Computed values

Formula, Symmetry, Method, Result
BaCuF₄, "R3̄, No. 148", DFT (PBE), mass per unit volume 4.59 g/cm^3; E_compound − E_competing phases 51 meV/atom; atomisation energy per atom 4.35 eV/atom
Cs₂CrF₄, "C2/m, No. 12", r2SCAN+U, mass per unit volume 4.12 g/cm^3; E_compound − E_competing phases 84 meV/atom
K₂Be₂O₃, "I2₁3, No. 199", HSE06 hybrid DFT, formation energy per atom -2.1 eV/atom
NiGeO₃, "R3̄, No. 148", r2SCAN meta-GGA, mass per unit volume 6.21 g/cm^3; E_compound − E_competing phases 28 meV/atom; atomisation energy per atom 4.98 eV/atom
MnF2, Pa-3, r2SCAN+U, net spin moment 0.0 Bohr magnetons per atom
FeScO₂(OH)₂, "Cc, No. 9", r2SCAN+U, E_compound − E_competing phases 26 meV/atom
Sc₂Pd, "I4/mcm, No. 140", DFT (PBE), mass per unit volume 5.19 g/cm^3; E_compound − E_competing phases 91 meV/atom; atomisation energy per atom 4.55 eV/atom; DOS at the Fermi level 1.93 per eV per atom
KY₅Ag₄O₁₀, "R3̄m, No. 166", r2SCAN meta-GGA, theoretical Eg 3.0 eV
KLaCo₂O₅, "P4/mmm, No. 123", "r2SCAN linear response, Monte Carlo", Néel point calculated by the linear-response method 777 K
BaAuBi, "P6₃/mmc, No. 194", r2SCAN+rVV10, formation energy per atom -0.9 eV/atom
ZrF₄, "P2₁/c, No. 14", r2SCAN meta-GGA, net spin moment 0.0 Bohr magnetons per atom
Rb2Ba2W3O12, C2, r2SCAN meta-GGA, formation energy per atom -2.6 eV/atom